{"compound": "aqueous cleavage of the Si-Si bond of SiF3-SiH2CH3 (a cluster model of carbon-doped silicon) by HF", "system": "3 extra explicit H2O, [etchant] = 1 M, associative pathway", "method": "DLPNO-CCSD(T)/CBS//B3LYP-D4 plus ωB97M-V/SMD solvation", "remark": "this method missed its lab check", "Gibbs energy of activation at 25 °C taken as the largest increase from the reactants or any preceding minimum [kJ mol⁻¹]": 140.1, "log10 of the pseudo-first-order Eyring rate constant per bond in s⁻¹ at 25 °C and 1 mol/L etchant": -11.7}